crystal & symmetry & experiment & theory & result \\
\hline
Ni-Ir compound Ni3Ir & Pnma & - & DFT-r2SCAN & compression modulus 244 GPa \\
CuGe2P3 & Cc & CuGe2P3 (phase not stated): band gap = 0.9 eV (298 K) & DFT-HSE06 & theoretical Eg 0.64 eV \\
L10 IrMn & P4/mmm & - & DFT-r2SCAN & maximum local magnetic moment 3.42 Bohr magnetons; Js 0.00 T; magnitude of the spin polarisation of the Fermi-level density of states 0.00 %; energy of the lowest non-ferromagnetic order relative to the ferromagnetic state -185 meV per magnetic atom \\
Bi2Sr2O2Te3 & C2/m & - & an optimally tuned hybrid with spin-orbit coupling & theoretical Eg 1.01 eV \\